Computed values

## SrCaRu2O6 (P4/mmm), at 12 GPa
revPBE results
spin polarisation in the vicinity of the Fermi level: 4.87 %

## KFe2Sb2 (I4/mmm)
DFT (PBE) results
spin polarisation in the vicinity of the Fermi level: 2.64 %
largest atomic spin magnetic moment: 2.187 Bohr magnetons